When ErAgTe2 (erbium silver telluride) in P-42_1m, no. 113 is calculated with r2SCAN+rVV10, the modulus of rigidity (G) is 24.5 GPa, the Young's modulus is 63.3 GPa, the ν is 0.29, the ρ_calc is 7.71 g/cm³, the bulk modulus under hydrostatic loading is 49.9 GPa and the A^U is 0.75. Experiment gives it a density of 7.6 g/cm³ (tetragonal, AgGdTe2 type, single crystal, X-ray).

We ran r2SCAN+U+rVV10 on NaCo2(SO3)2(OH)·H2O in P-1, no. 2 and found that its modulus of rigidity (G) is 23.8 GPa, its Young's modulus is 62.1 GPa, its ν is 0.30, its ρ_calc is 3.20 g/cm³, its bulk modulus under hydrostatic loading is 46.6 GPa and its A^U is 1.5.